First-principles data

| crystal | space group | case | theory | surface energy [J/m²] |
|---|---|---|---|---|
| orthorhombic Pr2Ni2Sn(011) surface | Immm | outermost layer half a plane of Sn, subsurface PrNi | r2SCAN | 1.1 |
| orthorhombic Ca5Al6O14(010) surface | Cmc2_1 | outermost layer 2 O (out of CaO2), subsurface half a plane of Al2O2, Ca (out of CaO2) and 2 O | r2SCAN | 1.5 |
| trigonal PtB(01-11) surface | P-3m1 | outermost layer B, subsurface Pt | r2SCAN | 1.6 |
| monoclinic In2S3(010) surface | Cc | outermost layer InS2, subsurface InS | r2SCAN+rVV10 | 0.6 |
| Tl3PS4 | Pnma | (001) surface, ending in Tl over S, 2 S (out of PS2), P (out of PS2) and 2 Tl | r2SCAN+rVV10 | 0.3 |
| monoclinic Ca2(O2)F2(11-1) surface | C2/m | outermost layer F, subsurface O | r2SCAN | 0.6 |
| tetragonal BaPt2P(101) surface | I4_1/amd | outermost layer half a plane of Pt, subsurface Ba | r2SCAN+rVV10 | 1.0 |
| tetragonal CaYCu4Si4(103) surface | P4/mmm | outermost layer 2 Cu, subsurface 2 Si | r2SCAN | 1.3 |
| monoclinic Y6PtSe5(131) surface | C2/m | outermost layer Y6PtSe5, subsurface Y6PtSe5 | r2SCAN | 0.7 |
| Ruddlesden-Popper Ba2RuO4(101) surface | - | outermost layer half a plane of O, subsurface Ba | r2SCAN | 1.1 |
| MoPt2 | Immm | (011) surface, ending in Pt over Mo | r2SCAN | 2.8 |
| monoclinic La3BiAsO(10-1) surface | P2_1/m | outermost layer Bi, subsurface 2 La | r2SCAN+rVV10 | 1.1 |
| hexagonal SrAl12O19(10-10) surface | P6_3/mmc | outermost layer Sr (out of SrAl6O2), subsurface O, half a plane of O, Al6O2 (out of SrAl6O2) and 2 O | r2SCAN | 2.0 |
| hexagonal HoNiAl(10-10) surface | P-62m | outermost layer Ho, subsurface Ni | r2SCAN | 1.7 |
| orthorhombic Ce2CrN3(101) surface | Immm | outermost layer Ce, subsurface N | r2SCAN | 1.7 |
| monoclinic Gd2Si2O7(10-1) surface | P2_1/c | outermost layer O, subsurface O, O and O | r2SCAN | 0.7 |
| anti-CdI2-type Ti2O(0001) surface | - | outermost layer half a plane of O, subsurface Ti | r2SCAN | 1.8 |
| monoclinic Hf3N4(201) surface | C2/m | outermost layer N, subsurface Hf | r2SCAN | 1.2 |
| orthorhombic CrWO4(111) surface | Cmmm | outermost layer 2 O, subsurface CrW | r2SCAN+U | 1.6 |
| α-GaGeTe(0001) surface | - | outermost layer Te, subsurface Ga | r2SCAN+rVV10 | 0.1 |
| Ba2IrO5 | Pnma | (100) surface, ending in Ba (out of BaIr) over 2 O, O, Ir (out of BaIr) and BaO | r2SCAN | 0.7 |
| orthorhombic ZrCrSi2(110) surface | Pbam | outermost layer 2 Si, subsurface 2 Zr | r2SCAN | 1.8 |
| orthorhombic CaPdIn2(100) surface | Cmcm | outermost layer CaPdIn2, subsurface CaPdIn2 | r2SCAN | 1.0 |
| triclinic K6Pb2O5(12-2) surface | P-1 | outermost layer O, subsurface K6Pb2O4 | r2SCAN | 0.4 |
| CaMg4Au | Pmma | (101) surface, ending in half a plane of Mg over Ca | r2SCAN | 0.8 |
| NbMn2 Laves phase(10-10) surface | - | outermost layer Mn, subsurface 2 Nb | r2SCAN | 2.2 |
| RbNaS | P4/nmm | (100) surface, ending in half a plane of RbNaS over RbNaS | r2SCAN+rVV10 | 0.5 |
| tetragonal Mg7Sn(114) surface | I4/mmm | outermost layer Mg7Sn, subsurface Mg7Sn | r2SCAN | 0.6 |
| rhombohedral Fe2(SO4)3(01-12) surface | - | outermost layer half a plane of O, subsurface O | r2SCAN+U | 0.4 |
| alpha-Mg2C3(001) surface | - | outermost layer Mg2C3, subsurface Mg2C3 | r2SCAN | 1.1 |
| cubic Co2TiGe(110) surface | Fm-3m | outermost layer Co2TiGe, subsurface Co2TiGe | r2SCAN | 2.2 |
| hexagonal ScAgGe(10-10) surface | P-62m | outermost layer half a plane of ScAgGe, subsurface Ag | r2SCAN | 1.5 |